DFT results

When C5H5BrClN [Pca21] (at 2 GPa) is calculated with DFT-LDA, the calculated min. direct gap is 2.600 eV.

As measured, unstrained WS2 (3R, R3m) has a smallest direct gap of 2.06 eV (77 K, A exciton transition energy, exciton binding not added). We ran GFN1-xTB (tight binding) on 3R-WS2 [R3m] (uniaxial strain ∥ [1-100]: +1.5%) (remark: doubtful: it relaxed to a cell whose proportions differ from the given one's by over 8%) and found that its calculated min. direct gap is 2.009 eV.

We ran DFT (r2SCAN) on SrTlO6Br [P312] (on the lattice of SrTlO6I) and found that its calculated min. direct gap is 1.099 eV.

We ran LDA+U on C4Cl3CoO4Si [R3] and found that its calculated min. direct gap is 3.790 eV.

When CH3GeNO [Pnma] (under 2 GPa pressure) is calculated with DFT-LDA, the calculated min. direct gap is 4.818 eV.

We ran hybrid DFT (HSE06) on Ba2Cd2AsSbF2 [P4mm] and found that its calculated min. direct gap is 1.248 eV.

We ran DFT (PBEsol) on Zn3SSeTe [Imm2] (uniaxial strain ∥ [010]: +3%) and found that its calculated min. direct gap is 0.966 eV.

When C46H54Si2 [P-1] (under 2 GPa pressure) is calculated with GW (G0W0@r2SCAN), the calculated min. direct gap is 2.543 eV.

Experiment gives ZnGeAs2 (I-42d) a band gap of 1.15 eV (chalcopyrite, 300 K). We ran r2SCAN0 on chalcopyrite ZnGeAs2 [I-42d] and found that its calculated min. direct gap is 1.768 eV.

We ran r2SCAN+rVV10 on Zn3Al2S5Se [R3] (+1% equibiaxial strain in (0001)) and found that its calculated min. direct gap is 2.763 eV.

We ran vdW-DF3-opt1 on hexagonal SrNiO3 [P63/mmc] ((11-20) biaxial strain, ε∥ = +2.4%, ε⊥ = 0) and found that its calculated min. direct gap is 1.335 eV.

We ran HSE06+D3(BJ) on CaS2C2O6Br6 [R-3] and found that its calculated min. direct gap is 4.542 eV.